Computed values

## AsSe₂ [No. 12], pressurized to 2 GPa
HSE06+D3(BJ) results
calculated Eg^dir: 1.391 eV